Q: What does r2SCAN+rVV10 give for Y6Sb2TeSe3 (C2/m, No. 12)?
A: The elastic stiffness C46 is -12.2 GPa.

Task: estimate the DFT (r2SCAN) result for SrCO3 (strontium carbonate) (P2_1/m, No. 11).
Answer: elastic stiffness C44 18.0 GPa, elastic stiffness C55 24.6 GPa, elastic stiffness C66 47.9 GPa, elastic stiffness C15 14.1 GPa, elastic stiffness C25 4.5 GPa and elastic stiffness C35 23.7 GPa

Q: What does DFT (r2SCAN) give for La4Cu2N (C2/m, No. 12)?
A: The elastic stiffness C44 is 24.8 GPa, the elastic stiffness C55 is 23.6 GPa, the elastic stiffness C66 is 13.0 GPa, the elastic stiffness C15 is 0.2 GPa, the elastic stiffness C25 is -6.1 GPa and the elastic stiffness C35 is 2.0 GPa.

Task: estimate the r2SCAN+U result for SnVO4 (Cmmm, No. 65).
Answer: elastic stiffness C44 102 GPa, elastic stiffness C55 149 GPa and elastic stiffness C66 53.0 GPa

Task: estimate the DFT (r2SCAN) result for CaCuO2 (Cmmm, No. 65).
Answer: elastic stiffness C44 4.3 GPa, elastic stiffness C55 39.2 GPa and elastic stiffness C66 43.5 GPa

Task: estimate the r2SCAN+rVV10 result for Sr2CaInO (P4/mmm).
Answer: elastic stiffness C11 72.7 GPa, elastic stiffness C12 25.3 GPa, elastic stiffness C13 35.3 GPa, elastic stiffness C33 91.4 GPa, elastic stiffness C44 45.8 GPa and elastic stiffness C66 32.2 GPa

Task: estimate the DFT (r2SCAN) result for CaAs2P (P-1, No. 2).
Answer: elastic stiffness C24 -6.4 GPa, elastic stiffness C25 -2.9 GPa, elastic stiffness C26 1.7 GPa, elastic stiffness C34 -2.4 GPa, elastic stiffness C35 12.9 GPa and elastic stiffness C36 -8.8 GPa

Task: estimate the r2SCAN+rVV10 result for YAg5Te4 (Immm) (remark: elastically unstable).
Answer: elastic stiffness C11 82.6 GPa, elastic stiffness C12 51.1 GPa, elastic stiffness C13 35.8 GPa, elastic stiffness C22 88.8 GPa, elastic stiffness C23 36.5 GPa and elastic stiffness C33 70.5 GPa